Calculated properties

With DFT-r2SCAN, we obtain for Y5Ir2Sb (space group I4/mcm) an Im ε_inter at ħω = 3 eV of 13 and an Im ε_inter at ħω = 5 eV of 7.5.
With DFT-r2SCAN, we obtain for LaMgPd2Ge2 (space group P-3m1, no. 164) a K_0 of 100 GPa.
With r²SCAN+U, we obtain for BiCr(SeO3)3 (space group P212121, no. 19) an average Bi Bader charge of 2.09 e, an average Cr Bader charge of 1.94 e, an average Se Bader charge of 2.10 e and an average O Bader charge of -1.15 e.
Calculations on DyCuIn (space group P-62m, no. 189) with DFT-r2SCAN yield an absorptive part ε_2 of the interband dielectric function averaged from 800 to 2500 nm of 34.